First-principles data

According to r²SCAN, quasi-harmonic to first order, PtHfO$_{4}$ (P2/m) has a mean linear thermal expansion coefficient at 300 K from r2SCAN of 3.4 10⁻⁶/K, a r²SCAN mean coefficient of linear thermal expansion (CLTE) between 300 and 1000 K of 4.6 10⁻⁶/K, a r2SCAN-calculated mean Grüneisen constant at 300 K of 0.85 and a constant-volume thermal pressure coefficient at 300 K from the r2SCAN functional of 2.23 MPa/K. At the DFT-r2SCAN level, MAX-phase Nb$_{2}$GaC shows a G of 112 GPa and an elastic modulus of 280 GPa. At the DFT-r2SCAN level, hexagonal Y$_{2}$O$_{2}$S shows a compression modulus of 127 GPa. According to r²SCAN+rVV10, Ca$_{3}$PbS$_{4}$ (I4/mmm) has a compression modulus of 62 GPa. At the DFT-r2SCAN level, MoOs3 (Pmm2) shows a theoretical density of 19.25 g/cc, an E$_{coh}$ of 7.51 eV atom⁻¹ and a Fermi-level density of states of 0.731 per eV per atom. At the DFT-r2SCAN level, HfTa5C5 (C2/m) shows a relative spread of the superconducting gap Δ$_{k}$ across the Fermi surface in r2SCAN of 64 %, a r2SCAN superconducting coherence length in the clean limit of 490 nm, a r2SCAN London penetration depth λ$_{L}$ in the clean limit of 61 nm, an electron–phonon coupling constant times mean square phonon energy in r2SCAN of 802 meV², an ω$_{log}$ (r2SCAN) of 24.3 meV and a depairing critical current density in the clean limit of 6 MA/cm². At the DFT-r2SCAN level, LaOBr (P4/nmm) (remark: without LO-TO splitting) shows a top zone-centre optical mode of 455 cm⁻¹. According to DFT-r2SCAN, rutile GeO$_{2}$ (P4$_{2}$/mnm) has a r2SCAN electron-phonon coupling constant λ at a doping of 0.1 electrons per atom of 1.69, a logarithmic average phonon frequency ω$_{log}$ at a doping of 0.1 electrons per atom in r2SCAN of 29.4 meV, a T$_{c}$ (anisotropic, r2SCAN, 0.1 e⁻/atom doping) of 51.1 K and a superconducting critical temperature T$_{c}$ with 0.1 added electrons per atom in r2SCAN of 48.8 K. At the DFT-r2SCAN level, Ni$_{2}$Zn$_{2}$Ga (P$\bar{3}$m1) shows a compression modulus of 132 GPa. At the r²SCANh level, Sr$_{3}$Ga$_{2}$As$_{4}$ (C2/c) shows a static k value of 16.7. According to r²SCAN+U, MgMnF$_{4}$ (P2/c) has a volume of 11.8 Å³ per atom. According to r²SCAN+D4, BiAsO3 (P21/c) has a formation enthalpy of -1.38 eV atom⁻¹. According to DFT-r2SCAN, Ba$_{4}$Nb$_{3}$O$_{10}$ (I4/mmm) has a smallest principal value of the phonon-limited resistivity tensor at 300 K of 14.30 micro-ohm cm. At the DFT-r2SCAN level, Y$_{4}$C$_{3}$ (I$\bar{4}$3d) shows a calculated direct band gap of 0.79 eV. At the DFT-PBEsol level, LiLuIr2Sn2 (P63/mmc) shows a magnetic moment of 0.00 μB per atom. According to r²SCAN+rVV10, ordered Cs$_{2}$Te$_{1.5}$S$_{1.5}$ (P2$_{1}$/m) has a largest longitudinal-mode acousto-optic figure of merit of 3528.26 10⁻¹⁵ s³/kg, a largest Brillouin scattering figure of merit n⁷p²/ρv of 4809 10⁻⁹ m² s/kg, an orientation-averaged dn/dp of 148.07 10⁻³ per GPa and a maximum stress-optic coefficient of 408.63 per TPa. At the DFT-r2SCAN level, Al$_{2}$SnO$_{5}$ (C2/c) shows a theoretical density of 5.25 g/cc, a ΔE vs. competing phases of 62 meV per atom and an E$_{coh}$ of 5.77 eV atom⁻¹. At the DFT-r2SCAN level, SmScO$_{3}$ (Pnma) shows a G of 89 GPa and an elastic modulus of 230 GPa. At the r²SCAN+U level, La2FeInO6 (C2/m) shows a formation enthalpy of -2.83 eV atom⁻¹. According to first-order quasi-harmonic phonons in HSE06 (with r²SCAN's k-mesh correction), SrLa$_{2}$O$_{4}$ (Fd$\bar{3}$m) has a HSE06 equilibrium volume at 300 K with phonon contributions of 19.68 Å³ per atom and a degree of cancellation of the positive part of the thermal expansion by negative-γ phonon modes at 300 K with the HSE06 hybrid functional of 8 %. According to DFT-r2SCAN, HfTaSi (Fmmm) has a minimum directional plasma frequency of 3.16 eV, a largest principal plasma frequency of 5.21 eV, a plasma frequency ω$_{p}$ along a of 3.30 eV, an ω$_{p}$,b of 3.16 eV, a plasma frequency along the c axis of 5.21 eV and a r.m.s. velocity on the Fermi surface of 4.57 10⁵ m/s. At the r²SCAN+rVV10 level, Cu$_{11}$CoIn$_{4}$S$_{16}$ (P$\bar{4}$m2) shows a formation enthalpy of -0.47 eV atom⁻¹. According to G0W0 with spin-orbit coupling, AlGe$_{2}$AsO$_{8}$ (Immm) has a calculated E$_{g}$ of 4.02 eV. At the DFT-r2SCAN level, the (01$\bar{1}$5) facet of GdBiFe$_{2}$O$_{6}$ (R3) shows a surface energy γ of 1.05 J m⁻².